Simulation summary

compound & system & method & remark & mean ICOHP for Cl-Ta pairs where the added Cl binds to 1 Ta [eV] & mean ICOBI per Cl–Ta bond, added Cl with 1 Ta neighbors \\
\hline
(100) face of cubic TaN carrying 1.3 adsorbed chlorine atoms per nm², with no adsorbates beforehand & A = 0.77 nm² per surface cell & r²SCAN+rVV10 & from a provisional projection; the starting surface has a lower form & -4.49 & 0.68 \\